First-principles data

Task: estimate the DFT (r2SCAN) result for LiMnF3 in R32, No. 155.
Answer: magnetization M 0.00 μB/atom

Q: What does r²SCANh give for Si2SeS3 in P2221?
A: The magnetization M is 0.00 μB/atom.

Task: estimate the DFT (r2SCAN) result for Cs2Ba4Si2O8(O2) in I4/m, No. 87.
Answer: magnetization M 0.00 μB/atom

Q: What does DFT (PBE) give for Mn2Co2C in P4/mmm, No. 123?
A: The magnetization M is 0.51 μB/atom.

Q: What does DFT (r2SCAN) give for MgTi(BO3)2 in R-3, No. 148?
A: The magnetization M is 0.00 μB/atom.

Q: What does DFT (r2SCAN) give for BaPd3Pb2 in Pmmn, No. 59?
A: The magnetization M is 0.00 μB/atom.

Q: What does r²SCAN+U give for CoVF8 in P21?
A: The magnetization M is 0.00 μB/atom.

Q: What does r²SCAN+rVV10 give for Tl2Hg3Se3S in Cc, No. 9?
A: The magnetization M is 0.00 μB/atom.

Task: estimate the rev-vdW-DF2 result for Ra2Cu3O4Br2 in I4/mmm, No. 139 (remark: the magnetic order is undecided).
Answer: magnetization M 0.06 μB/atom

Task: estimate the DFT (r2SCAN) result for Tm4Rh3IrH6 in Im-3m (remark: 4f moments left out).
Answer: magnetization M 0.00 μB/atom

Q: What does DFT (r2SCAN) give for H2Si3O5 in Ama2, No. 40?
A: The magnetization M is 0.00 μB/atom.

Q: What does DFT (PBE) give for NbNi3 in Pmmn?
A: The magnetization M is 0.00 μB/atom.